| formula | space group | system | functional | remark | result |
|---|---|---|---|---|---|
| IrPt4 | I4/m | - | DFT (PBEsol) | - | elastic constant C33 417.1 GPa; elastic constant C44 117.7 GPa; isotropic Poisson ratio (VRH) 0.351; polycrystalline longitudinal sound velocity 4.507 km s⁻¹; transverse acoustic velocity vT in polycrystalline form 2.159 km s⁻¹; θD from elastic constants 294.2 K |
| Mg3Rh2Ir | Cmmm | - | DFT (PBEsol) | - | density of states within about 0.2 eV of the Fermi energy 0.772 states/eV per atom; Voigt–Reuss–Hill shear modulus 62.49 GPa; Young's modulus (Voigt–Reuss–Hill average) 162.7 GPa; direction-averaged Drude plasma frequency 6.911 eV; direction-averaged ρλ 7.354 10⁻¹⁶ Ω m²; isotropic Poisson ratio (VRH) 0.302 |
| CdZn3SiO6 | R3m | - | HSE06 hybrid DFT | - | atomic volume 11.4 A^3/atom |
| Y2TiNbSi2 | P-4m2 | - | DFT (PBEsol) | doubtful: the cells may be in different spin or electronic states, so their differences needn't come from the stated change | ħω_p,c 2.102 eV |
| NbRhPb | F-43m | same cell size and shape as NbRhSn | revM06 | - | computed smallest valence-to-conduction band gap at the same k-point 3.071 eV |
| CdZnAl4O8 | R3m | - | HSE06 hybrid DFT | - | maximum phonon frequency at Γ (simulation cell) 849.6 1/cm |
| Hf3NbN4 | Pmm2 | - | SevenNet-0 (machine-learned potential) | - | softest optical mode frequency at q = 0 (negative if unstable) 76.12 1/cm |
| HfIr2Ga | I4/mmm | -1.6% (001) biaxial strain | HSE03+SOC | - | density of states within about 0.2 eV of the Fermi energy 0.218 states/eV per atom; mean Fermi speed 9.196 10⁵ m/s; strain energy Es 8.606 meV/atom; direction-averaged in-plane stress σip (positive for tension) -5.656 GPa |
| HfZr3Cu2 | P4mm | - | PET-OMat-S (machine-learned potential) | - | E_form -0.14 eV atom⁻¹ |
| LiCuGa2Se2S2 | C2 | -2.4% (010) biaxial strain | DFT (PBEsol) | - | atomic volume 19.9 A^3/atom |
| ZnPb2I6 | C2/m | - | HISS | - | computed Eg 2.84 eV |
| AgZn2GaS4 | I-42m | - | vdW-DF3-opt2 | - | atomic volume 20.5 A^3/atom |
| Hf4Ta4SiGe3 | Amm2 | - | DFT-LDA | - | density of states within about 0.4 eV of the Fermi energy 0.480 states/eV per atom |
| VGaO2 | R-3m | - | DFT (PBEsol) | - | θD from elastic constants 455.4 K |
| InGaTe3 | Cmc2_1 | - | HSE06+D3(BJ) | - | softest optical mode frequency at q = 0 (negative if unstable) 28.27 1/cm |
| CaReF6 | R-3 | -2% (11-20) biaxial strain | HSEsol | - | magnetic moment 0.38 μ_B/atom |
| CrPb4 | Im-3m | - | HSE06 hybrid DFT | not the ground state | atomic volume 30.2 A^3/atom |
| ZrTaC | R3m | - | SevenNet-l3i5 (machine-learned potential) | - | bulk modulus 172 GPa |
| RbSr2Ca3 | P4/mmm | - | PBEsol+D3(BJ) | - | computed Eg 0.00 eV |
| PtPdSi | F-43m | - | DFT-LDA | - | bulk modulus 219 GPa |
| RbFeO6Cl | P312 | - | LDA+U | doubtful | me* 3.25 m_0 |
| Ni4Ag | Immm | - | GAM | - | atomic volume 12.7 A^3/atom |
| K2PtS2 | Immm | - | r2SCAN meta-GGA | - | static dielectric constant ε0 8.4 |
| 1T-tantalum(IV) sulfide | P-3m1 | +2.4% (0001) biaxial strain, out-of-plane dimension fixed | TM | - | density of states within about 0.2 eV of the Fermi energy 0.599 states/eV per atom; mean Fermi speed 4.701 10⁵ m/s |